DFT results

SiGe5O12 (space group Cm) by MACE-MPA-0 (machine-learned potential) -> cell volume per atom 15.2 Å^3/atom
HgZn3S3Te (space group P3m1, No. 156), P substitutional on Te, sublattice concentration 1/4 by HSE06 (remark: doubtful) -> calculated largest gap near EF 0.695 eV, net spin magnetic moment per cell 0.000 μ_B, largest single-site spin moment (m_max) 0.000 μ_B
La3Rh9B2Ge (space group P-3m1, No. 164), neutral B self-interstitial, relative to the pure elements, supercell of 30 atoms by PBEsol -> formation energy 0.37 eV
magnesium boron nitride (space group P4/mmm, No. 123) by HSE06 -> calculated largest gap near EF 1.192 eV, calculated ε(lowest unoccupied) − ε(highest occupied) 1.192 eV
AlBP2 (space group Pmn2_1, No. 31) by SCAN+rVV10 (remark: doubtful: it includes the strain energy of another functional's geometry) -> ΔEf -0.37 eV atom⁻¹
BaMnS2O8 (space group P321, No. 150), neutral O vacancy (3-fold site), 36-site supercell by BEEF-vdW (remark: doubtful: the cells may differ in a second way, such as a distortion that only some of them made, so their differences needn't come from the stated change) -> calculated largest gap near EF 2.506 eV, calculated ε(lowest unoccupied) − ε(highest occupied) 2.506 eV
Ba2YbNbO6 (space group Fm-3m), N substituting for O, 1 in 18 by r²SCAN -> unit cell dimension a 8.400 Å, average distance from the dopant site to its 2 nearest neighbors 2.163 Å, volume change per atom 0.732 %
LiBaP (space group P6_3/mmc, No. 194), (11-20) slab, d_slab = 6.7 Å by vdW-DF3-opt2 (remark: doubtful: it includes the strain energy of another functional's geometry) -> γ_surf 0.93 J/m2
EuPd3, slab cut parallel to the (111) plane, t ≈ 7 Å, outermost Eu atoms replaced with La by HSE06 -> work function Φ 3.49 eV
Y2FeRu3As2P2 (space group C2, No. 5) by HSE06 -> cell volume per atom 15.8 Å^3/atom
Pd4In3Al (space group R3, No. 146), Zn substitutional on In, sublattice concentration 1/12 by r²SCAN (remark: doubtful) -> substitution energy 0.36 eV
Sc2V3O8 (space group C2/m, No. 12), N substitutional on O (next to 1 Sc and 2 V), sublattice concentration 1/16 by r²SCAN -> electronic DOS in a window of about ±0.4 eV centered on the Fermi energy 0.272 states/eV per atom, spin polarisation in the vicinity of the Fermi level 99.17 %, net spin magnetic moment per cell 9 μ_B, largest single-site spin moment (m_max) 1.431 μ_B
LaAlS3 (space group R-3c) by PET-MAD-S 1.6 (machine-learned potential) -> cell volume per atom 20.5 Å^3/atom
Zr2TiS6 (space group P-3m1, No. 164), neutral S vacancy (site 2 of 3), 36-site supercell by HSE06+D3(BJ) (remark: doubtful: the moment doesn't fit the electron count, so bands are partly filled on this k-mesh) -> calculated largest gap near EF 0.338 eV, calculated ε(lowest unoccupied) − ε(highest occupied) 0.000 eV, net spin magnetic moment per cell 1.5 μ_B, largest single-site spin moment (m_max) 0.195 μ_B
NbPdCu4 (space group F-43m, No. 216), neutral Nb vacancy, 24-site supercell by r²SCAN -> electronic DOS in a window of about ±0.4 eV centered on the Fermi energy 0.453 states/eV per atom
CsCuCoS2 (space group I-4m2, No. 119), (100) slab, d_slab = 5.7 Å by PBEsol -> work function Φ 3.57 eV